First-principles data

ordered NiSe0.5Te0.5 (R3m), free-standing 2D crystal, 4L | PBE+D3(BJ) | mean distance to the nearest neighbour: 2.368 Å | height between the outermost atoms: 22.21 Å | mean spacing of the layers: 6.224 Å
(11-20) HfCaNP surface (R3m), thickness t = 7.0 Å | PBE | mean distance to the nearest neighbour: 2.252 Å | distance between the film's outermost nuclei: 6.452 Å | shortest distance between two atoms: 2.026 Å
(0 0 1) CuBe3 surface (C2/m), thickness t = 19.3 Å | LDA | mean distance to the nearest neighbour: 2.177 Å | distance between the film's outermost nuclei: 18.13 Å | shortest distance between two atoms: 2.107 Å
GeCrTe3 (R-3), sheet, 1 layer | r²SCAN+D3(BJ) | mean distance to the nearest neighbour: 2.584 Å | height between the outermost atoms: 3.473 Å | lattice constant a: 6.851 Å
(11-20) Sn2CGe surface (R3m), thickness t = 3.9 Å | PBEsol | mean distance to the nearest neighbour: 2.214 Å | distance between the film's outermost nuclei: 3.257 Å | shortest distance between two atoms: 2.063 Å
TlF-II, free-standing 2D crystal, 3L | rev-vdW-DF2 | mean distance to the nearest neighbour: 2.472 Å | height between the outermost atoms: 15.48 Å | mean spacing of the layers: 6.164 Å
Zr2S2SeTe (Pm), free-standing 2D crystal, 1-layer slab | PBE+D3(BJ) | mean distance to the nearest neighbour: 2.631 Å | height between the outermost atoms: 3.323 Å | lattice constant a: 3.729 Å | lattice constant b: 6.478 Å
(0 0 1) fcc Au surface, thickness t = 10.2 Å | PBEsol | mean distance to the nearest neighbour: 2.864 Å | distance between the film's outermost nuclei: 8.082 Å | shortest distance between two atoms: 2.858 Å
GaAl2As3, (100) film, about 10 Å thick ({110} on the underlying cubic axes), with P for the outermost As | PBE | mean distance to the nearest neighbour: 2.417 Å | height between the outermost atoms: 8.260 Å | distance from a replaced site to the nearest atom of the rest of the film: 2.372 Å
Bi2Br3I3 (Cm), sheet, 1 layer | PBE+D3(BJ) | mean distance to the nearest neighbour: 2.960 Å | height between the outermost atoms: 3.757 Å | lattice constant a: 7.325 Å | lattice constant b: 12.77 Å
MoW2S4Se2 (Cm), free-standing 2D crystal, 2L | r²SCAN+D3(BJ) | mean distance to the nearest neighbour: 2.427 Å | height between the outermost atoms: 9.708 Å | mean spacing of the layers: 6.339 Å
(10-10) GaInCu2O4 surface (P-3m1), thickness t = 10.9 Å | PBEsol | mean distance to the nearest neighbour: 1.887 Å | distance between the film's outermost nuclei: 10.44 Å | shortest distance between two atoms: 1.825 Å